| Compound | System | Method | Remark | Result |
|---|---|---|---|---|
| 2H-WS$_2$ | $\mathrm{Ge_{W}}$ | HSE06 | - | zero phonon line (hole capture at charge -2) 0.91 eV; relaxation energy (hole capture at charge -2) 0.04 eV; emission peak if radiative (hole capture at charge -2) 0.87 eV; emission width at 300 K (hole capture at charge -2) 0.11 eV |
| O interstitial (O_i) near the interface, o-HfO$_2$(100) on a-SiO$_2$ | 6.2 Å into the amorphous SiO2 from interface 2, bonded to 2 Si at charge 0, bonded to 2 Si at charge -2 | HISS | one site in one model; shallow levels aren't counted; its depth differs with its charge | stable charge with the Fermi level at the VBM of orthorhombic HfO2 0.00 e; stable charge with the Fermi level at the CBM of orthorhombic HfO2 -2 e |
| Cl_Si substitutional defect at the (112) symmetric [1$\bar{1}$0]-tilt grain boundary in C11b MoSi$_2$ | substituting for Si 1.1 Å from the boundary plane, one solute atom per 0.82 nm² | r2SCAN | not checked against measurements | segregation energy from a substitutional site in bulk MoSi2 (negative if bound) -1.31 eV |
| e + MoCl$_2$(OH) → Cl + MoCl(OH)+ + 2e (dissociative ionization, gas phase) | - | PBE0-D3(BJ)//ωB97X-D3(BJ) | not checked against measurements | thermochemical threshold energy at 0 K 12.04 eV |